{"compound": "cubic Rh", "space_group": "Fm-3m, No. 225", "system": "substitutional Re on the Rh site at the maximum of the generalized stacking fault energy (GSFE) curve for 1/6[11-2] slip on the (111) plane", "method": "r2SCAN meta-GGA", "Bader charge of Re at the site nearest the fault plane [e]": 0.64, "dNN(Re), site closest to fault plane [Å]": 2.622, "net atomic charge of Re from Bader analysis, far from the fault [e]": 0.65, "nearest-neighbor distance of Re far from the fault [Å]": 2.662, "defect relaxation volume away from the fault, in the bulk-like region [Å^3]": 0.7}